DFT results

[HSE06 on r2SCAN geometries] reduced-density amorphous InGaZnO₄ (ρ = 5.24 g cm⁻³), O atom (bonded to 1 In, 1 Ga and 1 Zn at 1.83 to 2.12 Å), no defects, quench #5 (remark: such values missed their lab check; a learned potential made the glass): quadrupole coupling C_Q of ¹⁷O = 5.87 MHz